Computed values

| crystal | method | remark | log10 P_rxn (per collision, T = 100 °C, high-pressure limit) | log10 P_rxn (per collision, T = 200 °C, high-pressure limit) | log10 P_rxn (per collision, T = 300 °C, high-pressure limit) | log10 P_rxn (per collision, T = 400 °C, high-pressure limit) |
|---|---|---|---|---|---|---|
| MoI₄ + H₂O₂ → Mo(OOH)I₃ + HI (gas-phase protonolysis) | transition-state theory with Eckart tunneling on ωB97M-V//ωB97X-D3(BJ) | this method missed its lab check on rates | -8.4 | -7.6 | -7.1 | -6.7 |